First-principles data

* pyridine adsorbed on bare α-Al2O3(1-102), coverage 0.82 × 10¹⁴ cm⁻², molecular state: rev-vdW-DF2//r²SCAN+rVV10 binding energy to the surface (negative if bound) -1.65 eV
* the reaction [CH3][N]1[SiH]2[N]([CH3])[C]12[CH3]* → cyclo[C(CH3)N(CH3)SiHN(CH3)]* on Ni/Si-terminated NiSi(010) (axes b < a < c): RPBE//rev-vdW-DF2 (remark: a pose with a barely broken bond is lower; it probably has a faster way to split; an earlier saddle may be higher; further bonds break past the saddle; the top lies below the separated reactants or products) E_TS − E_IS, with the adsorbed reactant as initial state -0.01 eV
* amorphous In-Zn oxide (In:Zn = 5:1), O atom (bonded to 4 In at 2.17 to 2.42 Å), defect-free, quenched sample 3: r²SCAN (remark: such values missed their lab check; a learned potential made the glass) ¹⁷O quadrupolar coupling constant C_Q 2.63 MHz, EFG tensor asymmetry 0.70
* In-Zn-O in the amorphous phase (In:Zn at. ratio 2:1), O atom (bonded to 3 In and 1 Zn at 2.06 to 2.30 Å), defect-free quenched configuration #6: r²SCAN (remark: such values missed their lab check; a learned potential made the glass) ¹⁷O quadrupolar coupling constant C_Q 1.45 MHz, EFG tensor asymmetry 0.67
* amorphous phase of In-Ga-Zn-O with 1:3:2 cation stoichiometry, hydroxyl's H at an O vacancy holding two H (charge +2): HSE06 on r²SCAN geometries (remark: such values missed their lab check, which had only other elements; a learned potential made the glass; some sites include a lasting rearrangement of the glass) site-averaged ²H NMR quadrupolar coupling magnitude C_Q (8 sites) 0.247 MHz, ²H nuclear quadrupole coupling constant C_Q (absolute value, minimum over 8 sites) 0.196 MHz, maximum magnitude of the ²H quadrupolar coupling constant C_Q over 8 sites 0.286 MHz, site-to-site variation in the absolute ²H quadrupole coupling constant C_Q (1σ, 8 sites) 0.037 MHz
* ZrSiO4 (I41/amd), vacancy of O next to interstitial H, charge -2, spin 1/2, about C1 symmetry, nucleus: O with 1 Si at 1.72 Å and 2 Zr at 2.11 to 2.23 Å, 3.81 Å from the atom with the most spin: PBEsol on HSE06 geometries (remark: the sign means little, as η is near 1) ¹⁷O nuclear quadrupole coupling e²Qq/h -2.44 MHz
* Si–O bond cleavage in Si(OSiH₃)₂Cl-OSiH₃ (a cluster model of SiO₂) by H₃PO₄ in aqueous solution, associative pathway, 3 additional explicit waters, etchant concentration 1 mol/L: r²SCAN-D4/SMD//B3LYP-D4 (remark: this method missed its lab check) ΔG(separated reactants → intermediate adduct) at 25 °C 35.1 kJ/mol, ΔG of the product complex vs. separated reactants (25 °C) 44.7 kJ/mol
* the gas-phase abstraction Ir(Me-amd)(CO)2 + Cl → Ir(CH3NC(CH2)NCH3)(CO)2 + HCl, Me-amd: N,N'-dimethylacetamidinate: r²SCAN-D4//ωB97X-D3(BJ) (remark: the same calculation in ωB97M-V missed its lab check on transition metals' reaction enthalpies) Δ_rH(298 K) -53.3 kJ/mol
* amorphous phase of In-Ga-Zn-O with 1:1:4 cation stoichiometry, O atom (bonded to 2 In and 2 Zn; 3.08 Å from the defect) at an O vacancy holding one H (charge +1; as H on metal; the missing O was bonded to 1 Ga and 2 Zn; nearest metals Ga at 1.8 Å, Zn at 2.1 Å, Zn at 2.8 Å, Zn at 3.2 Å and Zn at 3.3 Å): HSE06 on r²SCAN geometries (remark: such values missed their lab check; a learned potential made the glass; the sign means little, as η is near 1) ¹⁷O quadrupolar coupling constant C_Q 2.57 MHz
* HZO (HfZrO₄) (Pc), gallium–aluminum defect pair (Ga_Hf–Al_Hf), polar orthorhombic phase, Hf and Zr in alternate (001) planes, charge -2, atom: O with 1 Al at 1.86 Å and 2 Zr at 2.01 to 2.16 Å, 1.9 Å from the defect: PBEsol ΔSCF on r²SCAN geometries (remark: such values missed their lab check) O 1s XPS chemical shift vs. the equivalent site in the defect-free crystal -1.01 eV, ΔE_B(O 1s) relative to the perfect-crystal O site average -0.78 eV
* Si-Si oxidation by ClO⁻(aq) at SiH(OH)-Si (edge of H-passivated Si10 cage, Si(100) cluster model), 1 M etchant, +3 explicit H2O, multi-step oxidation: LC-ωPBE-D3(BJ)/SMD//B3LYP-D4 (remark: this method missed its lab check; only the oxidant's O transfer was searched, and its Cl transfer may be much faster) Gibbs free energy barrier at 25 °C (largest rise from the reactants or any preceding minimum) 58.3 kJ/mol, log₁₀(k_TST/s⁻¹) per bond (25 °C, [etchant] = 1 M) 2.6
* adsorbate-free Rh(111), Cl atom (in Cl3W; bonded to W) of the adsorbed product of the step WCl4* → WCl3* + Cl* (earlier: WCl5 dissociates at its bond to Cl), coverage 1.01 × 10¹⁴ cm⁻²: r²SCAN ΔSCF on r²SCAN+rVV10 geometries (remark: not checked against measurements; the product may have lower forms) Cl 2p3/2 binding energy shift relative to Cl bonded to H in gas-phase HCl (work function of the adsorbate-free surface added) -4.22 eV, Cl 2p3/2 BE shift, initial-state part (adsorbate-free surface WF added, reference: Cl bonded to H in gas-phase HCl) -0.24 eV, Cl 2p3/2 BE shift due to final-state effects, referenced to Cl bound to H in HCl vapor (WF of the adsorbate-free surface added to the BE) -3.98 eV
* hydroxylated rutile-phase SnO₂(110) bearing 4.7 terminal and 4.7 bridging OH groups per nm², reaction O-SnMe(NMe2)2* + H2O → O-SnMe(NMe2)(OH)* + HNMe2 (co-reactant's ligand exchange; following O-H* + SnMe(NMe2)3 → O-SnMe(NMe2)2* + HNMe2; the grafted Sn is bonded to one O and one OH of the surface), surface cell area 1.29 nm²: r²SCAN+rVV10 (remark: this method missed its lab check on barriers; a barrierless path may exist; a lower path may exist; a structure isn't fully relaxed; charge probably enters the slab's conduction band, so it's sensitive to the k-mesh and method; no saddle was found; sensitive to the slab's thickness) max(E_j − E_i) over all states i and later states j of the reaction path, including the desorbed state 0.67 eV
* a-SiO₂/a-InGaZnO₄ stack (model 2), Si atom (bonded to 3 O at 1.63 to 1.64 Å and 1 N at 1.70 Å; bonded to the added N; 5.7 Å into the amorphous SiO2 from the other interface) at an O vacancy with added NH (charge 0; 6.3 Å into the amorphous SiO2 from the interface) in a stack: r²SCAN ΔSCF on HSE06 geometries (remark: atoms' shifts narrowly missed their lab check; one small model of the interface; the frozen core made Si's shifts 12% too large in test molecules) XPS binding-energy shift of Si 2p from the same atom's defect-free value -0.40 eV
* amorphous In₂O₃, O atom (neighbours In at 2.06 Å (which has 4 O), In at 2.10 Å (5 O), In at 2.21 Å (6 O); 2.65 Å from the defect) at an O vacancy (charge +2; the missing O was bonded to 3 In; nearest metals In at 2.1 Å, In at 2.2 Å, In at 2.5 Å, In at 3.4 Å and In at 3.8 Å), spectral broadening 1 eV, measured ZnO peak used as the energy calibration standard: r²SCAN with a full core hole (remark: not checked against measurements; a learned potential made the glass) maximum cross-section σ_max of the 1st of 2 O K-edge absorption peaks 0.96 Mb, O K-edge absorption cross section at the 2nd of 2 peaks 0.60 Mb
* bare rutile TiO2(110), ordered monolayer of the thiol C11H24S (R-SH → RS* + H*, R = undecyl, H* on a surface anion), 2.61 molecules per nm², 1 per cell: rev-vdW-DF2 (remark: this kind of calculation missed its lab check; sensitive to the slab's thickness; such tilts were far too large) chain tilt with respect to the substrate normal 63 degrees
* O vacancy with one H inside, in amorphous InSiO (cation ratio In:Si = 5:1), mean over 4 sites with 4 In around the site, Fermi level at the conduction band minimum, against ½O2 and ½H2: HSE (remark: a learned potential made the glass; not checked against measurements) defect formation energy, q = +1 2.86 eV
* molybdenum phosphide (MoP) (P6̄m2), WC structure, under uniaxial tensile stress along [0001]: r²SCAN Mo-P bond length (most elongated bond of this type) under a tensile strain of 0% 2.453 Å, Mo-P bond length (most elongated bond of this type) under a tensile strain of 1% 2.459 Å, Mo-P bond length (most elongated bond of this type) under a tensile strain of 2.5% 2.469 Å, Mo-P bond length (most elongated bond of this type) under a tensile strain of 5% 2.486 Å, Mo-P bond length (most elongated bond of this type) under a tensile strain of 7.5% 2.503 Å, Mo-P bond length (most elongated bond of this type) under a tensile strain of 10% 2.519 Å
* single Co adatom on the Ta(110) surface alloy with 25 at.% Zr in the outermost layer: transition-state theory on PBEsol with r²SCAN+rVV10's prefactor (remark: not checked against measurements; functionals disagree on its spin; the added element's arrangement is assumed) per-path rate constant for hopping in the lowest-barrier direction at 25 °C 1.9e-06 s⁻¹, per-path rate constant for hopping in the lowest-barrier direction at 100 °C 0.0093 s⁻¹, per-path rate constant for hopping in the lowest-barrier direction at 250 °C 150 s⁻¹, per-path rate constant for hopping in the lowest-barrier direction at 400 °C 32000 s⁻¹
* monoclinic HfO₂(1̄11) with hydroxyl coverages of 2.3 OH/nm² (terminal) and 2.3 OH/nm² (bridging), reaction O-H* + O-Zr(NMe2)3* → (O)2Zr(NMe2)2* + HNMe2 (later ligand exchange; following O-H* + Zr(NMe2)4 → O-Zr(NMe2)3* + HNMe2; the grafted Zr is bonded to two O of the surface), surface cell area 1.31 nm²: rev-vdW-DF2//r²SCAN+rVV10 (remark: not checked against measurements; other bonds change too) ΔE to the non-interacting products (reaction energy) 1.73 eV, reaction energy ΔE before by-product desorption, products adsorbed 0.36 eV, E_des of the gaseous product 1.37 eV
* gallium nitride (GaN), manganese–magnesium defect pair (Mn_Ga–Mg_Ga), charge 0, spin 3/2, about Cs symmetry, nucleus: N with 1 Mn at 1.81 Å, 2 Ga at 1.97 to 1.98 Å and 1 Mg at 2.12 Å, 1.81 Å from the atom with the most spin: HSE l = 1 component of the spin population in the atom's PAW sphere -0.092 electrons
* cyclo-C(CH₂CH₃)CH₂CH₂CH₂CH/RuAl(110) (Al/Ru termination): RPBE//rev-vdW-DF2 (remark: the same calculation in rev-vdW-DF2 missed its lab check) ΔE_ads (negative for stable adsorption) 0.15 eV, formation energy referenced to gas-phase CH₄ and H₂ 6.95 eV
* LaLuO₃ perovskite, P21/c phase, (111) film, biaxial strain of -2%, a ≤ b ≤ c in pseudocubic notation: PBEsol on r²SCAN+rVV10 geometries (remark: not checked against measurements) site-averaged aa component of the O Born effective charge tensor -2.54 e, mean Born charge of oxygen in the b direction -2.72 e, average c-axis Born charge of oxygen -2.72 e
* a single Pd adatom on Si(111), with one H on each top Si atom: rev-vdW-DF2 (remark: the same calculation in r2SCAN+rVV10 missed its lab check on barriers; the adatom is metastable, as it's lower once it enters or rearranges the surface; it lies within the top layers, so is no ordinary adatom; the saddle lies beneath the surface) activation energy for adatom hopping along the easiest direction 0.142 eV